First-principles data

crystal  case  functional  remark  lower limit of log10 of the uptake rate on Cl-terminated Si over that on HfO2 (250 °C)  lower limit of log10 of the uptake rate on Cl-terminated Si over that on HfO2 (400 °C)  lower limit of log10 of the uptake rate on Cl-terminated Si over that on HfO2 (550 °C)  upper limit of log10 of the uptake rate on Cl-terminated Si over that on HfO2 (250 °C)  upper limit of log10 of the uptake rate on Cl-terminated Si over that on HfO2 (400 °C)  upper limit of log10 of the uptake rate on Cl-terminated Si over that on HfO2 (550 °C)
Si(100)-(2×1), with one Cl on each dimer atom versus amorphous HfO2 with 6.7 OH per nm²  initial uptake of MoO2Cl2 with no inhibitor, precursor at 10 Pa  transition-state theory on optB88-vdW//r2SCAN+rVV10 (no better than guessing on published processes)  r2SCAN+rVV10 missed its lab check on sticking probabilities; first steps on ideal surfaces, not a film's selectivity; one patch of a glass that a learned potential made; the limits are for a further step that takes 1 s or no time; this approach missed its lab check on selectivity  -13.8  -14.7  -15.2  -7.0  -6.6  -6.2